Task: estimate the r2SCAN+rVV10 result for the reaction Si-CH3 + CH3OH → Si-OCH3 + CH4 of one molecule with one Si-CH3 bond in p-OSG (SiCOH) with 2 CH3 per 3 Si (cell composition Si27C18O45H54) (post-reaction structure, single representative site, starting from Si-C length 1.84 Å, attacked Si coordination 3 O + 1 C, leaving C coordination 3 H + 1 Si, angles at C of 111, 111 and 111 deg to the bond) (remark: the glass is a bond-switching model).
Answer: internuclear distance r between the attacked silicon and the oxygen of the attacking molecule 1.62 Å

Task: estimate the r2SCAN on HSE06 geometries result for a pair made of a Sr substitutional on La and H in an interstitial position (Sr(La)–H(i)) in hexagonal lanthana [#164] (charge -1, spin 1/2, about Cs symmetry, nucleus: Sr with 7 O at 2.44 to 2.87 Å and 1 H at 2.71 Å, part of the defect, 2.71 Å from the atom with the most spin) (remark: this charge is never the stable one).
Answer: electric quadrupole coupling constant of strontium-87 52.3 MHz and integrated spin magnetization in the atom's Voronoi volume -0.003 electrons

Q: What does HISS + one-dimensional multiphonon theory with HSE06 coupling give for an Os substitutional on In (Os(In)) in bixbyite indium(III) oxide [#206] (In site with 6 O ligands, mean bond length 2.18 Å, net spin moment 3 μB when the charge is +2 and 2 μB when it is +1) (remark: near or past the s-wave limit, so it only shows fast capture; depends on where the coupling is taken; such values missed their lab check badly, and real capture can be far faster)?
A: The σ_n(T = 300 K) for direct multiphonon capture of an electron at a defect of charge +2 is 1.9e-13 cm².

Task: estimate the DD-PBE0 on HSE06 geometries result for a pair made of a Sr substitutional on Hf and a Ti substitutional on Hf (Sr(Hf)–Ti(Hf)) in monoclinic hafnia (charge -1, spin 1/2, about C1 symmetry, nucleus: Ti with 6 O at 1.84 to 2.17 Å, part of the defect, 2.85 Å from the atom with the most spin) (remark: not checked against measurements; this charge is never the stable one).
Answer: ⁴⁷Ti QCC -22.5 MHz

Task: estimate the r2SCAN+rVV10//rev-vdW-DF2 result for solid Cd(C6H10NS2)2(py) (C6H10NS2 has SMILES S=C([S-])N1CCCCC1) (molecular solid crystallizing in P21/c, primitive cell containing 4 formula units) (remark: the same calculation in rev-vdW-DF2 missed its lab check on differences between like compounds).
Answer: static energy of sublimation ΔE_sub, phonons and molecular vibrations excluded 208.4 kJ/mol and enthalpy of sublimation at 298 K, estimated as the static sublimation energy minus 2RT 203.4 kJ/mol

Q: What does G0W0@ωB97X-D3(BJ)//ωB97X-D3(BJ) give for gaseous RuF(CO)2 (name: dicarbonylfluororuthenium) (remark: not checked against measurements)?
A: The BE of occupied level 1 (levels counted from the highest, degeneracies grouped) is 9.8 eV, the BE of occupied level 2 (levels counted from the highest, degeneracies grouped) is 10.0 eV, the BE of occupied level 3 (levels counted from the highest, degeneracies grouped) is 10.2 eV, the BE of occupied level 4 (levels counted from the highest, degeneracies grouped) is 10.7 eV, the BE of occupied level 5 (levels counted from the highest, degeneracies grouped) is 13.1 eV and the BE of occupied level 6 (levels counted from the highest, degeneracies grouped) is 13.5 eV.

Q: What does DFT-r2SCAN give for wurtzite AlN with Ti on 8.33% of the cation sites and C on 8.33% of the anion sites (zero stress, single Al44Ti4C4N44 SQS, homogeneous polarization switching via the nonpolar h-BN-like phase) (remark: the same calculation in r2SCAN+rVV10 missed its lab check; real films switch at far lower fields)?
A: The forward intrinsic coercive field (maximum-slope estimate from the switching path) is 25.2 MV/cm and the homogeneous-switching coercive field from the path's steepest slope, backward is 23.8 MV/cm.

Task: estimate the r2SCAN+rVV10 result for an antimony adatom on iridium (100) (remark: not checked against measurements).
Answer: adatom adsorption energy E_ads (gas-phase atom as zero, negative if bound) -5.930 eV